4H-carborundum [#186], Mg-C pair (Mg_Si–Cᵢ), k-type Si site, M = 1 μB (q = +1), M = 0 μB (q = 0), metastable structure at q = 0 by r2SCAN meta-GGA (remark: it has rearranged away from the named sites; such values missed their lab check) => Franck–Condon shift dFC in charge state +1, from the geometry of charge state 0 0.74 eV, Huang–Rhys factor in charge state +1, starting from the geometry of charge state 0 14, effective phonon energy ħΩ in charge state +1, along the +1/0 configuration coordinate 48 meV, Franck–Condon shift dFC in charge state 0, from the geometry of charge state +1 0.67 eV, Huang–Rhys factor in charge state 0, starting from the geometry of charge state +1 12, effective phonon energy ħΩ in charge state 0, along the +1/0 configuration coordinate 50 meV
zinc-blende GaAs [F-43m], Rh on Ga's site, net spin 0 μB at charge +2 and 1 μB at charge +1 by HISS (remark: one charge would lose its carrier to a band; such values missed their lab check) => Franck–Condon shift dFC in charge state +2, from the geometry of charge state +1 0.16 eV, Huang–Rhys factor in charge state +2, starting from the geometry of charge state +1 12, effective phonon energy ħΩ in charge state +2, along the +2/+1 configuration coordinate 13 meV, Franck–Condon shift dFC in charge state +1, from the geometry of charge state +2 0.18 eV, Huang–Rhys factor in charge state +1, starting from the geometry of charge state +2 12, effective phonon energy ħΩ in charge state +1, along the +2/+1 configuration coordinate 14 meV
hafnium zirconate [#7], N interstitial, spin magnetic moments of 1 and 0 μB in charge states -2 and -3, respectively by DD-r2SCAN (remark: one charge is never the lowest (negative U); the same atoms are lower as another defect; such values missed their lab check) => Franck–Condon shift dFC in charge state -2, from the geometry of charge state -3 1.52 eV, Huang–Rhys factor in charge state -2, starting from the geometry of charge state -3 46, effective phonon energy ħΩ in charge state -2, along the -2/-3 configuration coordinate 29 meV, Franck–Condon shift dFC in charge state -3, from the geometry of charge state -2 1.70 eV, Huang–Rhys factor in charge state -3, starting from the geometry of charge state -2 47, effective phonon energy ħΩ in charge state -3, along the -2/-3 configuration coordinate 32 meV
elemental silicon, Sb-Si pair (Sb_Si–Siᵢ), magnetic moment 0 μB in charge state +1 and 1 μB in charge state 0, metastable configuration in charge states +1 and 0 by HSE06 hybrid DFT (remark: such values missed their lab check) => Franck–Condon shift dFC in charge state +1, from the geometry of charge state 0 0.07 eV, Huang–Rhys factor in charge state +1, starting from the geometry of charge state 0 3.4, effective phonon energy ħΩ in charge state +1, along the +1/0 configuration coordinate 20 meV, Franck–Condon shift dFC in charge state 0, from the geometry of charge state +1 0.06 eV, Huang–Rhys factor in charge state 0, starting from the geometry of charge state +1 3.2, effective phonon energy ħΩ in charge state 0, along the +1/0 configuration coordinate 20 meV